Calculated properties

| Compound | Symmetry | Functional | ion-clamped dielectric constant (r²SCAN) |
|---|---|---|---|
| Ti2OsIr2Ge2 | I-42d, tetragonal | r2SCAN | 25.40 |
| Sr3PbSe3S | Pm-3m | r2SCAN | 7.21 |
| Os2ZrSi | Fm-3m, cubic | r2SCAN | 22.51 |
| CO2 (carbon dioxide) | R-3c, rhombohedral | r2SCAN | 2.01 |
| SrAl2ThO6 | P4/nbm, tetragonal | r2SCAN | 4.05 |
| Hf2GeSiO8 | I-4m2 | r2SCAN | 3.84 |
| Hg2Ta2O7 | Fd-3m, cubic | r2SCAN | 6.13 |
| Ca2SnSe3 | C2/c | r2SCAN | 8.09 |
| RbNaTlGaF6 | F-43m, cubic | r2SCAN | 2.49 |
| LiCa2Mg2AlN4 | P21/c | r2SCAN | 4.99 |
| Cd2HfSiO6 | P21/c, monoclinic | r2SCAN | 4.44 |
| Zn2TaN3 | Cmc21, orthorhombic | r2SCAN | 6.35 |